DFT results

Calculations on a V_O center in epsilon-MoO3 (site 2e at 0.6 0.25 0.18) with DD-RSH-CAM (remark: further charges may be stable) yield a (2+/+) double donor level above the valence band of 2.74 eV, a (2+/+) double donor level below the conduction band of 1.92 eV, a (+/0) donor level above the valence band of 3.43 eV and a (+/0) donor level below the conduction band of 1.24 eV.

With r2SCAN+rVV10, we obtain for the wurtzite AlSb (11-20) surface (top layer AlSb, then AlSb) a surface formation energy of 0.69 J/m2.

With PBE0, we obtain for the (C_Al + Si_Al) complex in corundum (Al2O3) a (3+/2+) triple donor level above the valence band of 0.46 eV, a (2+/+) double donor level above the valence band of 4.77 eV, a (+/0) donor level above the valence band of 5.12 eV and a (0/-) acceptor level above the valence band of 5.97 eV.

Calculations on a Mg_Li center in lithium tantalum oxide Li7TaO6 (R3) (site 3a at 0 0 0, in the growth that favours it most) with r2SCAN with HSE06 band edges (remark: further charges may be stable) yield a defect formation energy E^f for a mid-gap Fermi level of -0.58 eV.

Calculations on B_i migration in wurtzite BeO (q=-1) with CCSD(T) embedded in RPA+ (remark: this method missed its lab check) yield a migration barrier in the (0 0 1) plane of 0.99 eV.

Calculations on the K2SnCl4·H2O (011) surface (Pnma) (top layer K, then ClH, from the bulk band edges) with DFT (r2SCAN) yield an ionisation energy of 5.78 eV.

Calculations on the gold aluminum selenide AuAlSe2 (Ibam) with hybrid DFT (HSE06) yield a computed E_g (1L) of 2.86 eV.

Calculations on the (010) surface of Ca2MnVO6 (P21/m) (ending in Ca2O2 over 2 O, from the bulk band edges) with hybrid DFT (HSE06) yield an ionisation energy of 3.67 eV.

With DFT (r2SCAN), we obtain for the thiospinel CuTi2S4 (100) surface (Fd-3m) (top layer Cu, then Ti2S4) a work function Φ of 4.94 eV.

With r2SCAN+rVV10, we obtain for the SbOF3 (010) surface (P-1) (top layer 2 F, then Sb, from the bulk band edges) a conduction band minimum below the vacuum level of 6.31 eV.

Calculations on the α-La2S3 (201) surface (top layer La (out of LaS), then a half layer of S, S (out of LaS), S, La (out of LaS), S, a half layer of S, S (out of LaS) and 4 La) with r2SCAN+rVV10 yield an outward relaxation of surface La atoms relative to the slab center of -0.41 Å.

With hybrid DFT (HSE06), we obtain for the (Ge_Ga + V_Ga) complex in alpha-GaN (remark: shallow levels aren't counted) a max. stable charge state of 1 e and a lowest stable charge state of -2 e.

With DFT (r2SCAN), we obtain for the (10-1) surface of Zr4CO (P2/m) (ending in Zr over O) a work function Φ of 2.90 eV.

With HSE06 on a learned potential's paths, we obtain for Be_i migration in B3 BeS (ion charge: 2, path: the easiest) a migration energy ΔE_m of 0.78 eV.

Calculations on N on O's site in In4Sn3O12 (P1) (site 1a at 0.57 0.1 0.46, in the growth that favours it most) with r2SCAN with HSE06 band edges (remark: further charges may be stable) yield an E_f(q = +3, E_F = E_VBM) of -1.80 eV, an E_f(q = +2, E_F = E_VBM) of 0.08 eV, an E_f(q = +1, E_F = E_VBM) of 2.03 eV, an E_f(q = 0, E_F = E_VBM) of 3.28 eV and an E_f(q = -1, E_F = E_VBM) of 4.92 eV.

With DFT (r2SCAN), we obtain for a random alloy of Ta5Si1.5Ga1.5 (I4/mcm) an average tantalum–silicon nearest-neighbour (NN) separation of 2.68 Å, an average tantalum–gallium nearest-neighbour (NN) separation of 2.71 Å, an average first-neighbour Si–Si interatomic distance of 2.42 Å, an average silicon–gallium nearest-neighbour (NN) separation of 2.44 Å and an average first-neighbour Ga–Ga interatomic distance of 2.46 Å.

Calculations on a (001) slab of hafnium titanium nitride Hf3TiN2 (Amm2) (top layer Ti, then N) with DFT (r2SCAN) yield a work function Φ of 3.60 eV.

Calculations on a disordered solid solution of NiZn0.476Sc0.524Sb (F-43m) with DFT (r2SCAN) yield an average nickel–zinc nearest-neighbour (NN) separation of 2.58 Å and an average nickel–scandium nearest-neighbour (NN) separation of 2.63 Å.

With r2SCAN with HSE06 band edges, we obtain for N on Ge's site in Ca2Ge (Pnma) (in the growth that favours it most) a defect formation energy E^f for a mid-gap Fermi level of 1.23 eV.

With r2SCAN with HSE06 band edges, we obtain for an Al_i center in bismuth aluminum oxide Bi3Al5O12 (Ia-3d) (remark: further charges may be stable) a ZPL (h⁺ capture at q = +1) of 2.97 eV, a reorganization energy for hole capture by the q = +1 defect of 1.14 eV, an average phonon energy ⟨ħω⟩ for hole trapping at a defect of charge +1 of 54 meV, a lower limit of the Huang-Rhys parameter for hole capture at q = +1 of 21.0, a classical activation energy for non-radiative capture of a hole by the defect with charge +1 of 0.74 eV and a peak emission energy E_em for hole capture at charge +1 (if radiative) of 1.83 eV.

Calculations on a V_O center in silver niobium oxide AgNb3O8 (Ibam) (site 8j at 0.11 0.57 0) with DD-RSH-CAM (remark: further charges may be stable) yield a (2+/0) transition level above the valence band of 2.86 eV and a (2+/0) transition level below the conduction band of 0.91 eV.

Calculations on a P_S center in potassium sodium sulfide KNaS (Pnma) (in the growth that favours it most) with r2SCAN with HSE06 band edges yield an E_f(q = +3, E_F = E_VBM) of -0.77 eV, an E_f(q = +2, E_F = E_VBM) of -0.13 eV, an E_f(q = +1, E_F = E_VBM) of 0.23 eV, an E_f(q = 0, E_F = E_VBM) of 0.92 eV and an E_f(q = -1, E_F = E_VBM) of 3.02 eV.

With r2SCAN with HSE06 band edges, we obtain for an Al_In center in indium aluminum nitride InAlN2 (Pna21) (in equilibrium with the phases into which the crystal would decompose) an E_f(q = 0, E_F = E_VBM) of 0.40 eV.

With RPA+ on HSE06's orbitals, we obtain for the Sn–vacancy pair moving on the Al sublattice in zinc-blende AlAs (q=-2) (remark: this method missed its lab check) an energy barrier for migration in three dimensions of 1.96 eV.

Calculations on a neutral In vacancy in InGaF6 (R-3) (In-rich) with DFT (r2SCAN) yield a defect formation energy (no ionic relaxation) of 15.57 eV and a change in net magnetisation of 1 μ_B.

With hybrid DFT (HSE06), we obtain for a V_P center in zinc phosphide Zn7P10 (Fdd2) (site 16b at 0.04 0.44 0.86) (remark: further charges may be stable) a (+/-) transition level above the valence band of 0.99 eV and a (+/-) transition level below the conduction band of 1.12 eV.

With DFT (r2SCAN), we obtain for a (10-11) slab of tin phosphide Sn4P3 (R-3m) (top layer Sn, then P and P and, on the other side, top layer Sn, then P and Sn) a γ_avg of 0.47 J/m2 and an average isotropic surface stress (positive = tensile) of 0.7 N/m.

With hybrid DFT (HSE06), we obtain for the B–vacancy pair moving on the Ga sublattice in zinc-blende GaAs (q=-3) a 3D migration energy barrier E_m of 3.04 eV and an energy of the highest-lying transition state in which the impurity atom moves of 3.13 eV.

Calculations on the bismuth iron oxide Bi2FeO6 (P42/mnm) with DFT (r2SCAN) yield a net magnetization of 0.00 μ_B/atom.

With DFT (r2SCAN), we obtain for a (010) slab of lanthanum iridium oxide La6Ir2O (P21/c) (top layer La, then La and Ir) an outward relaxation of surface La atoms relative to the slab center of -0.21 Å.

Calculations on a disordered solid solution of Ba2LaNb0.75Bi0.25O6 (C2/m) with DFT (r2SCAN) yield an average niobium–oxygen nearest-neighbour (NN) separation of 2.01 Å and an average bismuth–oxygen nearest-neighbour (NN) separation of 2.10 Å.

With hybrid DFT (HSE06), we obtain for the LaOI (001) surface (P4/nmm) (top layer I, then La, from the bulk band edges) a conduction band minimum below the vacuum level of 2.55 eV.